Compound  Symmetry  System  Functional  DOS within ~0.4 eV of EF [states/eV per atom]
cubic Ni4Al3In  Im-3m  -  PBEsol  0.459
TaW  Cmmm  -  r2SCAN  0.701
rhombohedral Ti8C5  R-3m  neutral point defect V_Ti (3-fold site), 26-atom supercell  PBEsol  0.614
NbZrO4  P-4m2  neutral Nb interstitial, under -2.4% of biaxial strain in the (001) plane, 24-atom cell  PBEsol  0.493